When Sr3Mg2Ag2As4 [P-3m1] is calculated with r²SCAN, the elastic stiffness constant C33 is 82.28 GPa, the elastic stiffness constant C44 is 34.97 GPa, the VRH Poisson's ratio is 0.223, the longitudinal wave speed cL in a polycrystal is 4.580 km s⁻¹, the speed of sound (shear waves, polycrystal) is 2.736 km s⁻¹ and the Debye temperature from elastic constants is 308.0 K.

When rhombohedral zinc germanate (-2% axial strain in the [0001] direction) is calculated with r²SCAN+D3(BJ), the strain energy is 2.790 meV atom⁻¹ and the uniaxial stress (tension positive) is -3.381 GPa.